HfO2 (Pca21), Mg on Hf's site next to a vacancy of O, charge -1, spin 1/2, on the O site with 3 Hf at a mean 2.10 Å, about C1 symmetry, nucleus: O with 4 Hf at 2.06 to 2.25 Å, 5.46 Å from the atom with the most spin / r2SCAN on HSE06 geometries (remark: the electron may be partly the host's own; in a test radical the isotropic part was over 25% off the all-electron value) / isotropic part of the ¹⁷O hyperfine tensor -12.4 MHz / A_dip(¹⁷O) (A∥ = A_iso + 2A_dip) -1.75 MHz